First-principles data

According to HSE, Rb2NaMgF6 (Fm-3m, no. 225) has a volume per atom of 15.6 A^3/atom.

At the N12 level, TiSi4TaC6 (P3m1) shows a volume per atom of 11.0 A^3/atom.

At the r²SCAN level, CdZnSe2 (Pmn21) shows a volume per atom of 25.6 A^3/atom.

According to r²SCAN, In2SnTe (I-42d, no. 122) has a volume per atom of 36.6 A^3/atom.

According to r²SCAN, Ga3NAs2 (I-4m2, no. 119) ((001) plane strained biaxially by +1%) has a volume per atom of 18.6 A^3/atom.

According to r2SCAN+SOC, FrK3I4 (Cmmm, no. 65) has a volume per atom of 49.2 A^3/atom.

At the MACE-MPA-0+D3(BJ) (machine-learned potential) level, Hf2ZrSSe5 (Cm, no. 8) ((001) plane strained biaxially by +2%) shows a volume per atom of 24.4 A^3/atom.

According to PET-OMat-S (machine-learned potential), Mg2Hg5Te7 (R3m, no. 160) has a volume per atom of 36.3 A^3/atom.